First-principles data

[DFT (r2SCAN)] Co3Ga in #123: maximum local magnetic moment = 2.15 μB, saturation magnetic polarisation J_s = 1.25 T, absolute spin polarisation at the Fermi level = 31 %, lowest energy among non-FM spin configurations, referenced to FM = 95 meV per magnetic atom
[DFT (r2SCAN)] Y2Ge in #140 (remark: the magnetic order is undecided): maximum local magnetic moment = 0.37 μB, saturation magnetic polarisation J_s = 0.29 T, absolute spin polarisation at the Fermi level = 3 %
[DFT (r2SCAN)] V5Ru2Pt3 in #123: maximum local magnetic moment = 1.58 μB, saturation magnetic polarisation J_s = 0.01 T, absolute spin polarisation at the Fermi level = 3 %, lowest energy among non-FM spin configurations, referenced to FM = -18 meV per magnetic atom
[DFT (r2SCAN)] Sr6Ni3O11 in Immm: maximum local magnetic moment = 0.60 μB, saturation magnetic polarisation J_s = 0.00 T, lowest energy among non-FM spin configurations, referenced to FM = -85.7 meV per magnetic atom
[DFT-PBEsol] Mn2TaAl in #225: maximum local magnetic moment = 1.11 μB, saturation magnetic polarisation J_s = 0.45 T, absolute spin polarisation at the Fermi level = 96 %, lowest energy among non-FM spin configurations, referenced to FM = 53 meV per magnetic atom
[hybrid DFT (HSE06)] V5Re5O24 in C2: maximum local magnetic moment = 1.12 μB, saturation magnetic polarisation J_s = 0.00 T, lowest energy among non-FM spin configurations, referenced to FM = -129 meV per magnetic atom
[r2SCAN+U] La2NiInO6 in #11: maximum local magnetic moment = 0.98 μB, saturation magnetic polarisation J_s = 0.00 T, lowest energy among non-FM spin configurations, referenced to FM = -11 meV per magnetic atom
[DFT (r2SCAN)] Fe2Pd3CuAl6 in #164: maximum local magnetic moment = 1.93 μB, lowest energy among non-FM spin configurations, referenced to FM = -38 meV per magnetic atom
[DFT (r2SCAN)] SrCuZnF7 in #2: maximum local magnetic moment = 1.20 μB, saturation magnetic polarisation J_s = 0.00 T, lowest energy among non-FM spin configurations, referenced to FM = -5 meV per magnetic atom
[DFT (r2SCAN)] Co3Rh4Pt in #187: maximum local magnetic moment = 2.24 μB, saturation magnetic polarisation J_s = 1.08 T, absolute spin polarisation at the Fermi level = 16 %, lowest energy among non-FM spin configurations, referenced to FM = 128 meV per magnetic atom
[DFT (r2SCAN)] HfMnZn2 in #187: maximum local magnetic moment = 4.13 μB, saturation magnetic polarisation J_s = 0.37 T, absolute spin polarisation at the Fermi level = 21 %, lowest energy among non-FM spin configurations, referenced to FM = -49 meV per magnetic atom
[DFT (r2SCAN)] Mg4Ni2GeO8 in #139: maximum local magnetic moment = 1.57 μB, saturation magnetic polarisation J_s = 0.00 T, lowest energy among non-FM spin configurations, referenced to FM = -179 meV per magnetic atom